{"compound": "triclinic Ge4 S1 Se3", "space_group": "P1̄, triclinic", "system": "Si atom occupying a Se lattice site, ordered alloy, Wyckoff position 2i, coordinated by 3 Ge at a mean distance of 2.57 Å, growth conditions minimizing its formation energy, μ_Si = -1.06 eV and μ_Se = -0.48 eV referenced to the elemental phases", "method": "r²SCAN+rVV10 with HSE06 band edges", "remark": "not checked against measurements", "E_f(q = +4, EF = E_VBM) [eV]": 2.67, "E_f(q = +3, EF = E_VBM) [eV]": 2.77, "E_f(q = +2, EF = E_VBM) [eV]": 2.77, "E_f(q = +1, EF = E_VBM) [eV]": 3.38, "E_f(q = 0, EF = E_VBM) [eV]": 3.21, "E_f(q = -1, EF = E_VBM) [eV]": 3.74}
{"compound": "monoclinic B4 C1", "space_group": "Cm, monoclinic", "system": "Te atom occupying a C lattice site, Wyckoff 2a site with 6 B neighbours, mean distance 1.74 Å, under the most favourable growth conditions, Δμ_Te = 0 eV and Δμ_C = -0.55 eV relative to the elemental phases", "method": "r²SCAN with HSE06 band edges", "remark": "not converged with the cell's size; an unsure finite-size correction; not checked against measurements", "E_f(q = +2, EF = E_VBM) [eV]": 4.02, "defect formation energy at mid-gap [eV]": 7.82}
{"compound": "anatase (TiO₂)", "system": "Ni atom occupying a Ti lattice site, best-case growth conditions for incorporation, μ_Ni = -1.38 eV and μ_Ti = -7.8 eV with the elemental standard states as zero", "method": "r²SCAN with HSE06 band edges", "remark": "not checked against measurements", "E_f(q = +4, EF = E_VBM) [eV]": -0.37}
{"compound": "cubic S3 Se1 Zn4", "space_group": "P4̄3m, cubic", "system": "Pd atom occupying a Zn lattice site, alloy with ordered site occupancies, growth conditions best suited to forming the defect, μ_Pd − μ_Pd(elemental) = -0.58 eV, μ_Zn − μ_Zn(elemental) = -1.5 eV", "method": "r²SCAN with HSE06 band edges", "remark": "not checked against measurements", "E_f(q = +1, EF = E_VBM) [eV]": 1.12, "E_f(q = 0, EF = E_VBM) [eV]": 1.76, "E_f(q = -1, EF = E_VBM) [eV]": 3.35, "E_f(q = -2, EF = E_VBM) [eV]": 5.94, "defect formation energy at mid-gap [eV]": 1.76}
{"compound": "alpha-Bi₂Te₃", "system": "Co atom occupying a Bi lattice site, best-case growth conditions for incorporation, μ_Co = 0 eV and μ_Bi = -0.21 eV with the elemental standard states as zero", "method": "r²SCAN+rVV10 with HSE06 band edges", "remark": "the defect may not keep this charge in a larger cell; not checked against measurements", "E_f(q = +2, EF = E_VBM) [eV]": 1.90, "E_f(q = +1, EF = E_VBM) [eV]": 1.69}
{"compound": "cubic Al1 As8 Ga7", "space_group": "F4̄3m, cubic", "system": "Re atom occupying an Al lattice site, alloy with ordered site occupancies, growth conditions best suited to forming the defect, μ_Re − μ_Re(elemental) = 0 eV, μ_Al − μ_Al(elemental) = -1.09 eV", "method": "r²SCAN with HSE06 band edges", "remark": "not checked against measurements", "E_f(q = +2, EF = E_VBM) [eV]": 2.04, "E_f(q = +1, EF = E_VBM) [eV]": 2.04, "E_f(q = 0, EF = E_VBM) [eV]": 2.36, "E_f(q = -1, EF = E_VBM) [eV]": 3.87, "E_f(q = -2, EF = E_VBM) [eV]": 5.75, "defect formation energy at mid-gap [eV]": 2.36}
{"compound": "Hf1 O4 Zr1", "space_group": "P2₁, monoclinic", "system": "Ce atom occupying a Hf lattice site, alloy with ordered site occupancies, growth conditions best suited to forming the defect, μ_Ce − μ_Ce(elemental) = -8.97 eV, μ_Hf − μ_Hf(elemental) = -9.21 eV", "method": "r²SCAN with HSE06 band edges", "remark": "not checked against measurements", "E_f(q = 0, EF = E_VBM) [eV]": 0.65, "E_f(q = -1, EF = E_VBM) [eV]": 4.35, "E_f(q = -3, EF = E_VBM) [eV]": 15.06, "defect formation energy at mid-gap [eV]": 0.65}
{"compound": "ferroelectric LiTaO₃", "system": "Re atom occupying a Ta lattice site, best-case growth conditions for incorporation, μ_Re = -0.39 eV and μ_Ta = -5.47 eV with the elemental standard states as zero", "method": "r²SCAN with HSE06 band edges", "remark": "not checked against measurements", "E_f(q = +2, EF = E_VBM) [eV]": -5.54, "E_f(q = +1, EF = E_VBM) [eV]": -2.62, "E_f(q = 0, EF = E_VBM) [eV]": 0.54, "E_f(q = -1, EF = E_VBM) [eV]": 3.91, "E_f(q = -2, EF = E_VBM) [eV]": 8.89, "E_f(q = -4, EF = E_VBM) [eV]": 19.25}
{"compound": "Dy2O3", "space_group": "Ia-3", "system": "interstitial F, with the pure elements as reservoirs", "method": "HSE", "remark": "a lower state may be missing; the guest's 4f shell is frozen; not checked against measurements", "E_f(q = +1, EF = E_VBM) [eV]": -1.68}
{"compound": "orthorhombic Mg1 O2 Zn1", "space_group": "Pmc2₁, orthorhombic", "system": "Gd atom occupying a Mg lattice site, alloy with ordered site occupancies, growth conditions best suited to forming the defect, μ_Gd − μ_Gd(elemental) = -4.45 eV, μ_Mg − μ_Mg(elemental) = -2.66 eV", "method": "r²SCAN with HSE06 band edges + a hydrogenic model with r²SCAN's band mass", "remark": "the host itself is unstable; the chemical potentials are unsure; the guest's 4f shell is frozen; not checked against measurements", "E_f(q = 0, EF = E_VBM) [eV]": 1.62}
{"compound": "cubic Al3 As4 In1", "space_group": "P4̄3m, cubic", "system": "Cu atom occupying an In lattice site, alloy with ordered site occupancies, growth conditions best suited to forming the defect, μ_Cu − μ_Cu(elemental) = 0 eV, μ_In − μ_In(elemental) = -0.77 eV", "method": "r²SCAN with HSE06 band edges + a polaron self-interaction correction", "remark": "not checked against measurements", "E_f(q = -1, EF = E_VBM) [eV]": 1.96, "defect formation energy at mid-gap [eV]": 0.89}
{"compound": "cubic La₂O₃", "space_group": "Ia3̄, cubic", "system": "interstitial F, using elemental reference phases for the atomic chemical potentials", "method": "HSE", "remark": "a lower state may be missing; the guest may have taken a host atom's site; not checked against measurements", "E_f(q = +1, EF = E_VBM) [eV]": -3.85}
{"compound": "monoclinic Bi1 Sb1 Te3", "space_group": "P2/m, monoclinic", "system": "Sr atom occupying a Sb lattice site, alloy with ordered site occupancies, growth conditions best suited to forming the defect, μ_Sr − μ_Sr(elemental) = -4.04 eV, μ_Sb − μ_Sb(elemental) = -0.33 eV", "method": "r²SCAN+rVV10 with HSE06 band edges", "remark": "an unsure finite-size correction; not checked against measurements", "E_f(q = -1, EF = E_VBM) [eV]": 0.73, "defect formation energy at mid-gap [eV]": 0.43}
{"compound": "rutile MgF₂", "system": "interstitial Au, using elemental reference phases for the atomic chemical potentials", "method": "HSE", "remark": "a lower state may be missing; the guest may have taken a host atom's site; not checked against measurements", "E_f(q = +3, EF = E_VBM) [eV]": -2.51, "E_f(q = +2, EF = E_VBM) [eV]": -1.42}
{"compound": "luzonite Ga3AlAs4", "space_group": "P-43m", "system": "P on Al's site, an ordered alloy, in the growth that favours it most, with chemical potentials relative to the elements of -0.24 eV for P and -1.25 eV for Al", "method": "r²SCAN with HSE06 band edges", "remark": "not checked against measurements", "E_f(q = +2, EF = E_VBM) [eV]": 0.50, "E_f(q = +1, EF = E_VBM) [eV]": 1.22, "E_f(q = 0, EF = E_VBM) [eV]": 2.25, "E_f(q = -1, EF = E_VBM) [eV]": 3.91, "defect formation energy at mid-gap [eV]": 2.06}
{"compound": "ordered inverse spinel Zn₂SnO₄", "space_group": "P4₁22, tetragonal", "system": "K atom occupying a Sn lattice site, best-case growth conditions for incorporation, μ_K = -2.36 eV and μ_Sn = -3.41 eV with the elemental standard states as zero", "method": "r²SCAN with HSE06 band edges + a polaron self-interaction correction", "remark": "not converged with the cell's size; not checked against measurements", "E_f(q = -2, EF = E_VBM) [eV]": 9.70}